Simulation summary

Fe2PtNi9 (#123) | EAM (force field) | bulk modulus B_0: 176 GPa